Simulation summary

* KAgGe2H6 (space group Pm): HSE06 hybrid DFT mean distance from the Ag site to its 9 nearest neighbours 2.816 Å